Simulation summary

| crystal | space group | case | functional | remark | result |
|---|---|---|---|---|---|
| the gas-phase dissociative electron attachment e⁻ + OsO4 → OsO3 + O⁻ | - | - | ωB97M-V//ωB97X-D3(BJ) | not checked against measurements; unsure, as CCSD(T) disagrees | thermochemical threshold at 0 K 2.60 eV |
| cubic Y2O3 | Ia-3 | Al_{Y}, in its lowest form at each charge | DD-r2SCAN | the supercell may bias an open shell's anisotropy; unreliable, as a carrier is only weakly bound; not checked against measurements | min. slope of formation energy vs. (001) biaxial tensile strain across orientational variants of the defect, q = -1, EF = VBM 79 meV/%; maximum dE_f/dε over defect orientations for biaxial tensile strain in the (001) plane, q = -1, EF at the VBM 110 meV/%; rate of change of the formation energy with uniaxial-stress tensile strain along [110], q = -1, Fermi energy at the valence band edge, lowest value over orientations 1 meV/%; upper limit over orientations of the formation energy vs. tensile strain slope, uniaxial stress along [110], charge -1, Fermi energy at the valence band edge 63 meV/% |
| the reaction cyclo[CH2CH2CH2CH2CH]* → cyclo[CH2CH2CH2CHCH]* + H* on Si-terminated NiSi2(111) | - | - | RPBE//rev-vdW-DF2 | - | activation barrier relative to the adsorbed reactant 1.52 eV |
| GaInZnO4 | R3m | Sc_{Ga}, ordered model, neutral, 1e20 defects/cm³, averaged over directions | r2SCAN + T-matrix and Boltzmann transport | this method missed its lab check; the real, disordered material conducts heat much less well | κL at 200 K 42.0 W/m-K; κL at 400 K 16.9 W/m-K; κL at 600 K 10.7 W/m-K |
| amorphous phase of In-Ga-Zn-O with 1:1:4 cation stoichiometry | - | In atom (with a share of the trapped electrons; neighbours O at 2.10, 2.20, 2.30 and 2.42 Å; nearest metal Zn at 2.58 Å; 3.84 Å from the defect) at interstitial H (charge -1; as a hydroxyl; nearest metals Zn at 2.4 Å, Zn at 2.5 Å, Ga at 2.5 Å, Ga at 2.8 Å and In at 3.2 Å) | r2SCAN meta-GGA | not checked against measurements; a learned potential made the glass; it may ionize in a larger cell; metals trap two of the electrons, and in HSE06 such forms are almost never as stable as charge +1; includes a lasting rearrangement of the glass; without the cell's charged background, about 0.2 eV higher per unit of positive charge; with the core hole its sign may differ | initial-state In 1s binding energy relative to the average for indium in the defect-free film -0.04 eV; ΔEB(In 1s, initial state) with respect to the same site in the defect-free cell -0.21 eV |
| Al3Ru2 | I4/mmm | interstitial N diffusion | r2SCAN+rVV10 on rescaled r2SCAN geometries | not checked against measurements; reaching this path from the most stable site may cost more | diffusion barrier in the (001) plane without zero-point correction 1.42 eV; migration energy Em within the (001) plane including r2SCAN ZPE 1.39 eV |
| alpha-AlF3 (01-12), 5-fold coordinated site | - | reaction Al* + 3 F* + HNMe2(g) → Al vacancy + AlF2(NMe2)(g) + HF(g) at a top Al atom (originally bonded to 5 F), 1.92 nm² cell | RPBE//r2SCAN+rVV10 | r2SCAN+rVV10 missed its lab check on which materials etch | overall reaction energy, normalized per atom removed 4.16 eV |
| amorphous In-Zn oxide (In:Zn = 1:2) | - | O atom (bonded to 1 In and 3 Zn; 2.99 Å from the defect) at an O vacancy holding one H (charge -1; as H on metal; the missing O was bonded to 4 In; nearest metals In at 1.9 Å, In at 2.2 Å, In at 2.3 Å, In at 2.7 Å and Zn at 2.9 Å) | r2SCAN meta-GGA | not checked against measurements; a learned potential made the glass; it may ionize in a larger cell; metals trap two of the electrons, and in HSE06 such forms are almost never as stable as charge +1; without the cell's charged background, about 0.2 eV higher per unit of positive charge; with the core hole its sign may differ | initial-state O 1s binding energy relative to the average for oxygen in the defect-free film -0.14 eV; ΔEB(O 1s, initial state) with respect to the same site in the defect-free cell 0.00 eV |